Calculated properties

## amorphous SiO₂ surface at a coverage of 4.1 F atoms per nm², C atom (bonded to 3 H and C; one of 8 alike) of intact adsorbed Hf(NEt2)4, coverage 0.69 per nm²
r²SCAN ΔSCF on r²SCAN+rVV10 geometries results
remark: its lab check passed, but had no case like this; one small patch, and a learned potential made the glass; the surface is metastable, as it has a lower form
C 1s BE (vs. E_vac of the adsorbate-free surface, one-point calibration to experiment): 290.40 eV

## β-Si3N4(0001) with 6.0 NH2 and 6.0 NH per nm², C atom (in a molecule with no bond to the surface; bonded to 3 H and N; one of 6 alike) of intact adsorbed SiH(NMe2)3, coverage 0.67 per nm²
r²SCAN ΔSCF on r²SCAN+rVV10 geometries results
remark: its lab check passed, but had no case like this
C 1s BE (vs. E_vac of the adsorbate-free surface, one-point calibration to experiment): 290.12 eV

## hydroxylated wurtzite ZnO(101̄0) bearing terminal OH, bridging OH and H₂O at 3.0, 3.0 and 3.0 per nm² respectively, C atom (in C2H6Ga; bonded to 3 H and Ga; one of 2 alike) of the adsorbed product of the step O-H* + GaMe3 → O-GaMe2* + CH4, coverage 0.75 per nm²
r²SCAN ΔSCF on r²SCAN+rVV10 geometries results
remark: its lab check passed, but had no case like this; the product may have lower forms
C 1s BE (vs. E_vac of the adsorbate-free surface, one-point calibration to experiment): 288.49 eV

## hydroxylated monoclinic ZrO₂ (1̄11) facet with 4.5 μ-OH groups per nm², C atom (bonded to 3 H and C) of intact adsorbed butanal, coverage 0.75 per nm²
r²SCAN ΔSCF on r²SCAN+rVV10 geometries results
remark: its lab check passed, but had no case like this; a bond of the surface opens
C 1s BE (vs. E_vac of the adsorbate-free surface, one-point calibration to experiment): 289.95 eV

## bare (111)-oriented iridium surface, C atom (in C2CoNO3; bonded to O and Co) of reacted Co(CO)3(NO) (split into C2CoNO3 (on Ir) and CO (on Ir)), coverage 0.98 per nm²
RPBE ΔSCF on r²SCAN+rVV10 geometries results
remark: its lab check passed, but had no case like this; other products may be lower
C 1s binding energy (referenced to the Fermi level, calibrated to one measured line): 285.39 eV

## clean (110) surface of In₀.₅Ga₀.₅As, C atom (bonded to H and 2 C; one of 5 alike) of intact adsorbed aniline, coverage 0.69 per nm²
r²SCAN ΔSCF on r²SCAN+rVV10 geometries results
remark: its lab check passed, but had no case like this; the alloy is an ordered stand-in
C 1s BE (vs. E_vac of the adsorbate-free surface, one-point calibration to experiment): 289.71 eV

## bare (0001) surface of α-Al₂O₃, C atom (bonded to 3 H and Al, and to Al of the surface) of intact adsorbed AlMeCl2, coverage 0.73 per nm²
HSE06 ΔSCF on r²SCAN+rVV10 geometries results
remark: its lab check passed, but had no case like this
C 1s BE (vs. E_vac of the adsorbate-free surface, one-point calibration to experiment): 289.58 eV

## hydrogen-free diamond(100) (2×1) symmetric-dimer surface, C atom (in C2H3O2; bonded to 2 O and C, and to C of the surface) of reacted acetic acid (split into C2H3O2 (on C) and H (on C)), coverage 0.99 per nm²
HSE06 ΔSCF on r²SCAN+rVV10 geometries results
remark: other products may be lower
C 1s BE (vs. E_vac of the adsorbate-free surface, one-point calibration to experiment): 293.33 eV
C 1s chemical shift referenced to the substrate's own C 1s line: 2.33 eV

## clean, distorted cubic TaN(100) surface, C atom (in C3H9Si; bonded to 3 H and Si; one of 3 alike) of reacted SiMe3(OMe) (split into C3H9Si (on N) and CH3O (on Ta)), coverage 0.65 per nm²
r²SCAN ΔSCF on r²SCAN+rVV10 geometries results
remark: its lab check passed, but had no case like this; the thin slab distorts; the surface is metastable, as it has a lower form; the slab is probably too thin, so it may be 0.4 eV off; other products may be lower
C 1s binding energy (referenced to the Fermi level, calibrated to one measured line): 285.13 eV

## clean (101̄0) surface of GaN, C atom (bonded to 3 H and C; one of 3 alike) of intact adsorbed AlEt3, coverage 1.01 per nm²
PBEsol ΔSCF on r²SCAN+rVV10 geometries results
remark: its lab check passed, but had no case like this; at best metastable, as a reacted form is lower
C 1s BE (vs. E_vac of the adsorbate-free surface, one-point calibration to experiment): 289.89 eV

## hydroxylated monoclinic HfO₂ (001) facet with 7.6 μ-OH groups per nm², C atom (bonded to 3 H and N; one of 6 alike) of intact adsorbed HfCp(NMe2)3, coverage 0.95 per nm²
PBEsol ΔSCF on r²SCAN+rVV10 geometries results
remark: its lab check passed, but had no case like this; partly dissociated, with a bond stretched by over 18%; at best metastable, as a reacted form is lower
C 1s BE (vs. E_vac of the adsorbate-free surface, one-point calibration to experiment): 290.20 eV

## clean (101) face of TiO₂ in the anatase structure, C atom (bonded to O and 2 C) of intact adsorbed acetone, coverage 0.86 per nm²
PBEsol ΔSCF on r²SCAN+rVV10 geometries results
remark: less sure, as electrons probably drifted into a level that the hole pulls down
C 1s BE (vs. E_vac of the adsorbate-free surface, one-point calibration to experiment): 293.64 eV

## pristine p(2×2)-reconstructed Ge(100) with buckled dimers, C atom (in C6H18N3Ti; bonded to 3 H and N; one of 6 alike) of the adsorbed product of the step Ti(NMe2)4 → Ti(NMe2)3* + NMe2*, coverage 0.78 per nm²
PBEsol ΔSCF on r²SCAN+rVV10 geometries results
remark: its lab check passed, but had no case like this; the product may have lower forms
C 1s BE (vs. E_vac of the adsorbate-free surface, one-point calibration to experiment): 290.53 eV

## bare (111)-oriented copper surface, C atom (in CH3; bonded to 3 H, and to 3 Cu of the surface) of the adsorbed product of the step InMe3 → InMe2* + Me*, coverage 1.14 per nm²
RPBE ΔSCF on r²SCAN+rVV10 geometries results
remark: its lab check passed, but had no case like this; the product may have lower forms
C 1s binding energy (referenced to the Fermi level, calibrated to one measured line): 283.70 eV

## Ru(0001) surface with a 1/4 ML p(2×2) oxygen adlayer in hcp hollow sites, C atom (bonded to F, and to 3 Ru of the surface) of intact adsorbed CF, coverage 0.99 per nm²
r²SCAN ΔSCF on r²SCAN+rVV10 geometries results
remark: its lab check passed, but had no case like this; at best metastable, as a reacted form is lower
C 1s binding energy (referenced to the Fermi level, calibrated to one measured line): 284.92 eV

## amorphous Ta2O5 with 4.7 OH per nm², C atom (in C8H20N2OTa; bonded to 2 H, N and C; C-N 1.46 Å, C-C 1.52 Å) of the adsorbed product of the step O-Ta(NtBu)(NEt2)2* + H2O → O-Ta(NtBu)(NEt2)(OH)* + HNEt2 (earlier: Ta(NtBu)(NEt2)3 binds at O-H and loses NEt2 as HNEt2), coverage 0.79 per nm²
HSE06 ΔSCF on r²SCAN+rVV10 geometries results
remark: its lab check passed, but had no case like this; one small patch, and a learned potential made the glass; the surface is metastable, as it has a lower form; the product may have lower forms
C 1s BE (vs. E_vac of the adsorbate-free surface, one-point calibration to experiment): 290.14 eV

## bare (111)-oriented palladium surface, C atom (bonded to 3 H and Si; one of 3 alike) of intact adsorbed SiMe3(NMe2), coverage 0.95 per nm²
RPBE ΔSCF on r²SCAN+rVV10 geometries results
remark: its lab check passed, but had no case like this
C 1s binding energy (referenced to the Fermi level, calibrated to one measured line): 283.72 eV

## bare (110)-oriented tungsten surface, C atom (bonded to O and Ru, and to 2 W of the surface) of intact adsorbed RuCpEt(CO)2, coverage 0.88 per nm²
PBEsol ΔSCF on r²SCAN+rVV10 geometries results
remark: its lab check passed, but had no case like this
C 1s binding energy (referenced to the Fermi level, calibrated to one measured line): 284.91 eV

## bare zinc-blende ZnS(110), C atom (bonded to 3 H and Si; one of 3 alike) of intact adsorbed SiMe3Cl, coverage 0.82 per nm²
HSE06 ΔSCF on r²SCAN+rVV10 geometries results
remark: its lab check passed, but had no case like this
C 1s BE (vs. E_vac of the adsorbate-free surface, one-point calibration to experiment): 290.13 eV

## bare (111)-oriented aluminum surface, C atom (in C5H7O2; bonded to O and 2 C; one of 2 alike) of the adsorbed product of the step Cu(acac)2 → Cu(acac)* + acac*, coverage 0.91 per nm²
PBEsol ΔSCF on r²SCAN+rVV10 geometries results
remark: its lab check passed, but had no case like this; the product may have lower forms
C 1s binding energy (referenced to the Fermi level, calibrated to one measured line): 285.75 eV

## bare (110)-oriented tantalum surface, C atom (in C10H8Mg; bonded to H and 2 C, and to 3 Ta of the surface) of reacted MgCp2 (split into C10H8Mg (on Ta) and 2 × H (on Ta)), coverage 0.81 per nm²
PBEsol ΔSCF on r²SCAN+rVV10 geometries results
remark: its lab check passed, but had no case like this; other products may be lower
C 1s binding energy (referenced to the Fermi level, calibrated to one measured line): 284.81 eV